First-principles data

## Ba2(BO3)Br (space group P-3m1), Pr on Ba's site, site 2d at 1/3 2/3 0.07, in the growth that favours it most
r2SCAN with HSE06 band edges results
remark: further charges may be stable
charge-state +1 formation energy (E_F at the VB maximum): -2.73 eV
charge-state 0 formation energy (E_F at the VB maximum): 1.43 eV

## B-Ta2O5, Nb on the Ta site, in the growth that favours it most
r2SCAN with HSE06 band edges results
remark: further charges may be stable
charge-state 0 formation energy (E_F at the VB maximum): 0.11 eV
charge-state -1 formation energy (E_F at the VB maximum): 4.41 eV
charge-state -2 formation energy (E_F at the VB maximum): 9.24 eV

## RbZr2(PO4)3 (space group R-3c), Ta on Zr's site, in the growth that favours it most
r2SCAN with HSE06 band edges results
charge-state 0 formation energy (E_F at the VB maximum): 1.06 eV

## SnBiSbO6 (space group P312), Sn antisite on the Sb site, in the growth that favours it most
r2SCAN with HSE06 band edges results
charge-state 0 formation energy (E_F at the VB maximum): 1.83 eV
charge-state -1 formation energy (E_F at the VB maximum): 1.85 eV

## ErPO4 (space group I4_1/amd), Mn on the Er site, in the growth that favours it most
r2SCAN with HSE06 band edges results
charge-state +2 formation energy (E_F at the VB maximum): 1.37 eV
charge-state +1 formation energy (E_F at the VB maximum): 0.89 eV
charge-state 0 formation energy (E_F at the VB maximum): 1.54 eV

## MgSiAsP (space group Cc), Gd on the Mg site, in the growth that favours it most
r2SCAN with HSE06 band edges results
charge-state +1 formation energy (E_F at the VB maximum): 0.84 eV

## Lu2Ge2O7 (space group P-1), Sb on the Ge site, site 2i at 0.23 0.94 0.35, in the growth that favours it most
r2SCAN with HSE06 band edges results
charge-state +1 formation energy (E_F at the VB maximum): -2.05 eV
charge-state 0 formation energy (E_F at the VB maximum): 2.19 eV
charge-state -1 formation energy (E_F at the VB maximum): 5.57 eV

## RbSmO2 (space group R-3m), Eu on Sm's site, in the growth that favours it most
r2SCAN with HSE06 band edges results
charge-state +1 formation energy (E_F at the VB maximum): -1.11 eV
charge-state 0 formation energy (E_F at the VB maximum): 0.01 eV

## AgNa3O2 (space group Ibam), Ho on the Na site, site 4a at 0 0 0.25, in the growth that favours it most
r2SCAN with HSE06 band edges results
remark: further charges may be stable
charge-state +2 formation energy (E_F at the VB maximum): 1.19 eV

## ferroelectric TaLiO3, Ti on the Ta site, in the growth that favours it most
r2SCAN with HSE06 band edges results
charge-state +3 formation energy (E_F at the VB maximum): -1.65 eV
charge-state +2 formation energy (E_F at the VB maximum): -0.61 eV

## trirutile-type MgBi2O6, W on the Bi site, in equilibrium with the phases into which the crystal would decompose
r2SCAN with HSE06 band edges results
remark: further charges may be stable
charge-state +1 formation energy (E_F at the VB maximum): -0.77 eV

## Li6HoB3O9 (space group P2_1/c), Ho antisite on the Li site, site 4e at 0.43 0.0 0.32, in the growth that favours it most
r2SCAN with HSE06 band edges results
remark: further charges may be stable
charge-state +1 formation energy (E_F at the VB maximum): -0.47 eV